Computed values

Crystal  Space group  Functional  Calculated band gap [eV]
Ag3Fe3Al2O3F12  R32  HSE06  2.85
La2Zn2BN3  Cmcm  r2SCAN  0.00